Computed values

HSE06-D3(BJ)//r2SCAN+rVV10 run on silicon (100) surface in the 2×1 reconstruction with one fluorine atom at each end of every dimer, etch step (*Si)2CF2 → the surface without it + CF2(g) (CF2 leaving; once the site has reacted with 1 F2; C in place of the reacting Si atom), periodic slab with a lateral area of 1.18 nm² (remark: r2SCAN+rVV10 missed its lab check on barriers; no saddle was found) finished: Ea = 3.37 eV
HSE06-D3(BJ)//r2SCAN+rVV10 run on Ge(111), with one H on each top Ge atom, etch step (*Ge)GeH(OH)2 + HF(g) + H2O(g) → *GeH + GeHF(OH)2(g) + H2O(g) (HF breaking the last Ge-Ge back bond, with H2O as the proton's relay), 1.25 nm² cell (remark: r2SCAN+rVV10 missed its lab check on barriers) finished: E(TS) − E(adsorbed reactants) = 1.80 eV, ETS (relative to separated reactants) = 0.69 eV, reverse barrier from the adsorbed products = 1.16 eV, overall activation energy (maximum energy rise from any state to any later state, desorption included) = 1.80 eV
r2SCAN+rVV10 run on otherwise H-covered GaN(0001), reaction H2O(g) + Cl* → OH* + HCl(g) (exchange with a surface group; the molecule's H atom bonds to the surface group's Cl atom, and the rest of the molecule stays on the surface) at a surface Ga atom, H on three top atoms in four, a neighbouring Ga bears H, 1.05 nm² cell (remark: not checked against measurements; no saddle was found) finished: surface reaction barrier from the adsorbed reactant, E_act = 2.47 eV
r2SCAN+rVV10 run on β-Si3N4(0001) with 6.0 NH2 and 6.0 NH per nm², reaction N-H* + Sn(iPr)(NMe2)3 → N-Sn(iPr)(NMe2)2* + HNMe2 (first ligand exchange), 1.50 nm² cell (remark: this method missed its lab check on barriers) finished: E(TS) − E(adsorbed reactants) = 1.07 eV, energy of the transition state with respect to the infinitely separated reactants = 0.13 eV, reverse barrier from the adsorbed products = 0.33 eV
RPBE//r2SCAN+rVV10 run on amorphous SiO₂ surface with an OH density of 4.1 nm⁻², reaction O-Si(OMe)3* + H2O → O-Si(OH)(OMe)2* + MeOH (co-reactant's ligand exchange; following O-H* + Si(OMe)4 → O-Si(OMe)3* + MeOH; the grafted Si is bonded to one O of the surface), 1.45 nm² slab cell (remark: r2SCAN+rVV10 missed its lab check on barriers; a higher saddle may lie on the way; one patch of a glass that a learned potential made) finished: surface reaction barrier from the adsorbed reactant, E_act = 1.31 eV, TS energy vs. separated reactants = 1.17 eV, reverse barrier from the adsorbed products = 1.08 eV
rev-vdW-DF2//r2SCAN+rVV10 run on surface-fluorinated α-Al₂O₃(0001), 10.2 F nm⁻², ligand transfer F* + SiCl4 → Cl* + SiFCl3, which hands Cl to a top Al atom (originally bonded to 2 O and 2 F; already with 1 Cl in place of as many F), lateral cell area of 1.37 nm² (remark: r2SCAN+rVV10 missed its lab check on barriers; a lower path may exist; the starting surface has a lower form) finished: forward activation barrier starting from the adsorbed reactant = 1.67 eV, ETS relative to the separated reactants = 1.42 eV, reverse barrier from the adsorbed products = 0.86 eV
HSE06-D3(BJ)//r2SCAN+rVV10 run on otherwise hydrogen-covered (112̄0) face of 4H-SiC, reaction AlCl3(g) → AlCl2* + Cl* (dissociative adsorption; AlCl2 goes to the C atom and Cl to the Si atom) at two bonded surface atoms (bare Si and bare C), periodic cell with a 1.07 nm² cross section (remark: r2SCAN+rVV10 missed its lab check on barriers; a higher saddle may lie on the way; the saddle covers only a later part of the step) finished: forward energy barrier from the beginning of the minimum-energy path = 0.00 eV, energy of the transition state with respect to the infinitely separated reactants = -3.25 eV
ωB97M-V//r2SCAN+rVV10 run on otherwise hydrogen-covered InN(0001) surface, reaction H2O(g) + CH3* → OH* + CH4(g) (exchange with a surface group; the molecule's H atom bonds to the surface group's C atom, and the rest of the molecule stays on the surface) at a surface In atom, three-quarters of the surface atoms H-terminated, an adjacent In among them, A = 1.30 nm² per cell (remark: not checked against measurements) finished: surface reaction barrier from the adsorbed reactant, E_act = 0.93 eV, TS energy vs. separated reactants = -0.23 eV, reverse barrier from the adsorbed products = 0.66 eV
r2SCAN+rVV10 run on hydroxylated hexagonal-phase La₂O₃ (0001) (OH coverage = 10.0 nm⁻²), reaction O-AlMe2* + H2O → O-AlMe(OH)* + CH4 (co-reactant's ligand exchange; following O-H* + AlMe3 → O-AlMe2* + CH4; the grafted Al is bonded to one O and one OH of the surface), 1.20 nm² slab cell (remark: this method missed its lab check on barriers; a higher saddle may lie on the way; the barrier may be largely the molecule's release from another site) finished: surface reaction barrier from the adsorbed reactant, E_act = 1.13 eV, TS energy vs. separated reactants = 0.07 eV, reverse barrier from the adsorbed products = 1.97 eV
r2SCAN+rVV10 run on (101̄4) CoCl₂ surface, ligand transfer Cl* + H(Me2amd) → Me2amd* + HCl (Me2amd = N,N'-dimethylacetamidinate), which hands Me2amd to a top Co atom (originally bonded to 5 Cl), lateral cell area of 1.49 nm² (remark: this method missed its lab check on barriers; a lower path may exist; the saddle may be that of another motion) finished: forward activation barrier starting from the adsorbed reactant = 1.67 eV, ETS relative to the separated reactants = 0.17 eV, reverse barrier from the adsorbed products = 0.00 eV
PBE0-D3(BJ) on r2SCAN+rVV10 geometries run on vitreous Zr₂Al₂O₇, reaction Zr-O + NH3 → Zr-NH2 + H-O of one molecule with one Zr-O bond, one 2.03 Å Zr–O bond picked for a low transition state and a low product, attacked Zr bonded to 7 O, leaving O bonded to 1 Al and 2 Zr at 104° and 129° to the bond (remark: barely checked against measurements; a learned potential made the glass; other bonds change too; probably about 0.2 eV too low, to judge by coupled cluster on molecules; the search is unsure in glasses with a metal; includes the molecule's move from another atom, where it may react more easily; the attacked bond doesn't fully break) finished: E_act with respect to the molecule's most favorable state next to the bond = 1.40 eV
r2SCAN on r2SCAN+rVV10 geometries run on fluorine-doped silicate glass (SiOF) with 7 at% F (Si₃₆F₈O₆₈ supercell), reaction Si-O + HBr → Si-Br + H-O of one molecule with one Si-O bond, for the bond with the lowest-energy transition state found (remark: barely checked against measurements; the glass is a bond-switching model; probably about 0.2 eV too low, to judge by coupled cluster on molecules) finished: E_act with respect to the molecule's most favorable state next to the bond = 1.34 eV
HSE06-D3(BJ)//r2SCAN+rVV10 run on Cl-terminated Si₀.₅Ge₀.₅(100)-(2×1) surface with one Cl per dimer atom, etch step (*Si)GeCl3 + Cl(g) → *Si• + GeCl4(g) (Cl• breaking the last Ge-Si back bond, from the Ge side; once the site has reacted with 2 Cl2), 1.22 nm² cell, Ge site starting with 2.17, 2.18 and 2.19 Å bonds to Cl and one 2.53 Å bond to Si (remark: this method missed its lab check on barriers; a lower path may exist; includes the strain of a crowded layer; one random arrangement of the alloy; semilocal DFT tends to lower or remove radicals' barriers) finished: forward activation barrier starting from the adsorbed reactant = 0.57 eV, reverse barrier from the adsorbed products = 4.20 eV, overall energy barrier, desorption included (largest energy rise from any state to any later state) = 0.57 eV
RPBE//r2SCAN+rVV10 run on anatase TiO₂(001) surface hydroxylated with 4.7 singly coordinated (terminal) OH per nm², reaction OH* + HCOOH → O2CH* + H2O (surface group's replacement), 1.28 nm² slab cell (remark: not checked against measurements; a higher saddle may lie on the way; the saddle covers only a later part of the step) finished: surface reaction barrier from the adsorbed reactant, E_act = 0.73 eV, TS energy vs. separated reactants = 0.40 eV, overall activation energy, largest rise from any state to a later one, with desorption included = 0.87 eV
RPBE//r2SCAN+rVV10 run on (110) face of GaAs with no preadsorbed species, etch step *GaBr + HBr(g) → *GaBr-Br + H (on 1 As), where Br is shared with Ga (HBr splitting its H-Br bond; once the site has reacted with 1 HBr), periodic slab with a lateral area of 1.35 nm² (remark: not checked against measurements; a barrierless path may exist; a higher saddle may lie on the way; the molecule first splits at other atoms; the saddle covers only a later part of the step) finished: kinetic barrier from the starting point of the reaction pathway = 0.71 eV, ETS (relative to separated reactants) = -0.03 eV
HSE06-D3(BJ)//r2SCAN+rVV10 run on fivefold site of ScF₃(100), ligand transfer F* + GeCl4 → Cl* + GeFCl3, which hands Cl to a top Sc atom (originally bonded to 5 F), lateral cell area of 1.62 nm² (remark: r2SCAN+rVV10 missed its lab check on barriers) finished: forward activation barrier starting from the adsorbed reactant = 0.34 eV, ETS relative to the separated reactants = -0.23 eV, reverse barrier from the adsorbed products = 0.24 eV, overall energy barrier, desorption included (largest energy rise from any state to any later state) = 0.79 eV